Computed values

Calculations on CdHgBe2S4 [I-42m] with GGA-PBEsol yield an E_form of -0.7 eV per atom. With TASK, we obtain for GdYO4 [Cm] a maximum local spin moment of 6.744 μB. With LDA, we obtain for H₂Hg₂O₃ [P3̄m1] (remark: without LO-TO splitting) a top zone-centre optical mode of 3472 cm-1. With rev-vdW-DF2, we obtain for NbWMoTe₆ [P3m1] an E_form of -0.2 eV per atom. With HSE, we obtain for Hg₃Cd₂S₅ [R3m] a theoretical Eg of 0.9 eV. With r²SCAN, we obtain for La₃Cu₂Ge₄ [C2/m] an E_form of -0.8 eV per atom. Calculations on C₂₃H₁₁F₅Te₂S₂ [P1̄] with DD-r2SCANH yield a theoretical min. direct gap of 2.801 eV. Calculations on ZrCoNi [Cmcm] with r²SCAN yield an E_form of -0.3 eV per atom. Calculations on Sc₂InS [R3̄m] with GGA-PBEsol yield an atomic volume of 20 Å³ per atom. With GGA-PBEsol, we obtain for LaY₂ScP₄ [Imma] ((001)-plane biaxial strain: -1.5%) an atomic volume of 22 Å³ per atom. Calculations on K₆Fe₂O₅ [Cm] ([001] axis strained uniaxially by +0.8%) with HSE (remark: doubtful: the cell may not be fully relaxed) yield a lattice constant a of 6.872 Å, a lattice parameter b of 11.46 Å, a nearest-neighbor distance averaged over all atoms of 2.234 Å, a shortest O nearest-neighbour distance of 1.849 Å, a distance from O to its farthest first-shell neighbor of 1.888 Å and a mean transverse normal strain of -0.292 %. With PET-OMat-S (machine-learned potential), we obtain for W2RuCo3 [R-3m] a c44 of 115.6 GPa, a Poisson's ratio from the Hill-averaged bulk and shear moduli of 0.303, a longitudinal wave velocity of the polycrystalline aggregate of 5.401 km s⁻¹, an isotropic aggregate VS of 2.871 km s⁻¹ and a ΘD (elastic) of 408.6 K.